Computed values

Calculations on NbMn₂Ga₅ in I4/mmm, tetragonal with DFT (r2SCAN) yield a R(450 nm) of 52 %, a R(550 nm) of 53 %, a R(633 nm) of 55 % and a R(650 nm) of 56 %.

With r2SCAN+rVV10, we obtain for RbCuHfTe₂Se in Cmcm, orthorhombic a distance to the convex hull of 8 meV/atom, an atomization energy per atom of 4.25 eV per atom, a crystal density of 6.61 g/cm3 and a ΔH_f (incl. SOC) of -1.021 eV per atom.

With r2SCAN shifted to the HSE06 gap, we obtain for Mg₂Al₃CrS₈ in R3̄m, rhombohedral a direct optical absorption onset E_onset at 1 μm⁻¹ of 3.36 eV, a computed absorption onset energy minus bandgap of 0.31 eV, a direct optical absorption onset E_onset at 10 μm⁻¹ of 3.67 eV, a linear absorption coefficient (direct transitions, 589 nm) of 0.00 per μm and an ideal solar cell efficiency for a 0.5 μm thick absorber with direct absorption only of 1.8 %.

Calculations on Rb₂AcReN₄ in Pmn2₁, orthorhombic with DFT (r2SCAN) yield an electron effective mass along the a axis of 0.93 mₑ, a m_e* along c of 0.97 mₑ and an effective electron mass in the b direction of 4.9 mₑ.

Calculations on Y8NiAu2 in C2/m with DFT (r2SCAN) yield an electric field gradient (EFG) V_zz at nickel nuclei of 2.30 ×10²¹ V/m², an asymmetry parameter η of the Ni EFG tensor of 0.78, an absolute value of eQV_zz/h at the nickel nucleus of 9.00 MHz and a highest zero-field quadrupole resonance frequency of the Ni nuclei of 4.93 MHz.

With r2SCAN+rVV10 shifted to the HSE06 gap, we obtain for C₁₇H₁₄S in P1̄, triclinic an index of refraction at 589 nm along a principal axis tilted 57° from a of 1.74, a refractive index (589 nm, 36° from c) of 1.89 and a refractive index at 589 nm for light polarized at 32° to b of 2.14.

Calculations on Y₈Pd₂₄Al in Pm3̄m, cubic with DFT (r2SCAN) yield a perceptual lightness L* of 80, a CIE a* of -3, a yellowness (b*) of 3 and a CIE 1976 a,b chroma of 4.

With r2SCAN+rVV10, we obtain for Cs₄La₃ErS₈ in R3̄m, rhombohedral an effective mass of electrons of 0.62 mₑ.